r²SCAN run on Pd4PtAg (#70) finished: magnetization M = 0.26 μB/atom